## w-aluminium nitride, Pt substituting for Al
DD-RSH-CAM results
zero-phonon line for hole capture in charge state -1: 3.39 eV
structural relaxation energy after a defect of charge -1 captures a hole: 0.60 eV
mean phonon energy ħω for hole capture at q = -1: 78 meV
Huang–Rhys factor S (lower bound, hole capture, q = -1): 7.8
classical NMP hole-capture barrier (initial charge state -1): 3.20 eV
luminescence peak if a centre of charge -1 captures a hole radiatively: 2.78 eV

## monoclinic gallium sesquioxide, interstitial Mo
DD-RSH-CAM results
remark: a lower state may be missing; this method missed its lab check on levels
no-phonon line energy for electron trapping by the defect in charge state +5: 3.65 eV
reorganization energy for electron capture by the q = +5 defect: 1.01 eV
mean phonon energy of the q → q − 1 electron-capture transition with q = +5: 87 meV
lower-bound estimate of the Huang–Rhys parameter S for electron trapping in charge state +5: 11.6
configuration-coordinate crossing-point barrier for electron capture by the +5 charge state: 1.73 eV
peak emission energy E_em for electron capture at charge +5 (if radiative): 2.64 eV

## rutile MgF2 (P42/mnm), Sb on Mg's site
HSE06 results
zero-phonon line for hole capture in charge state 0: 6.74 eV
structural relaxation energy after a defect of charge 0 captures a hole: 1.91 eV
mean phonon energy ħω for hole capture at q = 0: 51 meV
Huang–Rhys factor S (lower bound, hole capture, q = 0): 37.4
classical NMP hole-capture barrier (initial charge state 0): 3.04 eV
luminescence peak if a centre of charge 0 captures a hole radiatively: 4.82 eV

## bixbyite diindium trioxide, interstitial Au
r2SCAN with HSE06 band edges results
remark: a lower state may be missing
no-phonon line energy for electron trapping by the defect in charge state +2: 1.63 eV
reorganization energy for electron capture by the q = +2 defect: 0.89 eV
mean phonon energy of the q → q − 1 electron-capture transition with q = +2: 44 meV
lower-bound estimate of the Huang–Rhys parameter S for electron trapping in charge state +2: 20.2
configuration-coordinate crossing-point barrier for electron capture by the +2 charge state: 0.15 eV
luminescence band width at 300 K for capture of an electron by the defect with charge +2: 0.56 eV

## anatase (titanium(IV) oxide), Y substituting for Ti
DD-RSH-CAM results
remark: this method missed its lab check on levels
no-phonon line energy for electron trapping by the defect in charge state 0: 2.92 eV
reorganization energy for electron capture by the q = 0 defect: 1.65 eV
mean phonon energy of the q → q − 1 electron-capture transition with q = 0: 58 meV
lower-bound estimate of the Huang–Rhys parameter S for electron trapping in charge state 0: 28.7
configuration-coordinate crossing-point barrier for electron capture by the 0 charge state: 0.24 eV
peak emission energy E_em for electron capture at charge 0 (if radiative): 1.27 eV

## YAG (yttrium aluminium garnet) (Ia-3d), Zr substituting for Al, on the 16a site with 6 O neighbours at a mean 1.92 Å
HSE06 results
remark: a lower state may be missing; a charge may not be stable; this method missed its lab check on levels
zero-phonon line for hole capture in charge state 0: 5.85 eV
structural relaxation energy after a defect of charge 0 captures a hole: 1.20 eV
mean phonon energy ħω for hole capture at q = 0: 64 meV
Huang–Rhys factor S (lower bound, hole capture, q = 0): 18.9
classical NMP hole-capture barrier (initial charge state 0): 4.50 eV
luminescence peak if a centre of charge 0 captures a hole radiatively: 4.65 eV

## 4H-carborundum, Na substituting for C, on the 2b site with 4 Si neighbours at a mean 1.88 Å
r2SCAN with HSE06 band edges results
remark: a lower state may be missing
zero-phonon line for hole capture in charge state +1: 1.71 eV
structural relaxation energy after a defect of charge +1 captures a hole: 0.39 eV
mean phonon energy ħω for hole capture at q = +1: 57 meV
classical NMP hole-capture barrier (initial charge state +1): 1.11 eV
PL band width W(300 K) for hole capture by the +1 state: 0.39 eV

## α-aluminum(III) oxide, Ca substituting for Al
r2SCAN with HSE06 band edges + a polaron self-interaction correction results
remark: this method missed its lab check on levels
no-phonon line energy for electron trapping by the defect in charge state 0: 6.26 eV
reorganization energy for electron capture by the q = 0 defect: 1.57 eV
mean phonon energy of the q → q − 1 electron-capture transition with q = 0: 88 meV
lower-bound estimate of the Huang–Rhys parameter S for electron trapping in charge state 0: 17.7
configuration-coordinate crossing-point barrier for electron capture by the 0 charge state: 3.51 eV
luminescence band width at 300 K for capture of an electron by the defect with charge 0: 0.91 eV

## β-Si3N4 (P63/m), Pd on Si's site
r2SCAN with HSE06 band edges results
zero-phonon line for hole capture in charge state -2: 2.99 eV
structural relaxation energy after a defect of charge -2 captures a hole: 0.70 eV
mean phonon energy ħω for hole capture at q = -2: 85 meV
Huang–Rhys factor S (lower bound, hole capture, q = -2): 8.2
classical NMP hole-capture barrier (initial charge state -2): 1.87 eV
PL band width W(300 K) for hole capture by the -2 state: 0.60 eV

## trigonal tellurium (P3₁21), interstitial N
HSE06 results
remark: an unsure finite-size correction; a lower state may be missing; this method missed its lab check on levels
no-phonon line energy for electron trapping by the defect in charge state 0: 0.45 eV

## ferroelectric lithium metatantalate (R3c), Zr substituting for Ta
r2SCAN with HSE06 band edges + a polaron self-interaction correction results
remark: this method missed its lab check on levels
no-phonon line energy for electron trapping by the defect in charge state 0: 4.40 eV
reorganization energy for electron capture by the q = 0 defect: 1.40 eV
mean phonon energy of the q → q − 1 electron-capture transition with q = 0: 56 meV
lower-bound estimate of the Huang–Rhys parameter S for electron trapping in charge state 0: 24.7
configuration-coordinate crossing-point barrier for electron capture by the 0 charge state: 1.62 eV
luminescence band width at 300 K for capture of an electron by the defect with charge 0: 0.74 eV

## ZnInGaO₄ (IGZO) (R3m), W substituting for In
r2SCAN with HSE06 band edges results
zero-phonon line for hole capture in charge state +2: 1.95 eV
structural relaxation energy after a defect of charge +2 captures a hole: 0.91 eV
mean phonon energy ħω for hole capture at q = +2: 70 meV
Huang–Rhys factor S (lower bound, hole capture, q = +2): 12.9
classical NMP hole-capture barrier (initial charge state +2): 0.30 eV
PL band width W(300 K) for hole capture by the +2 state: 0.64 eV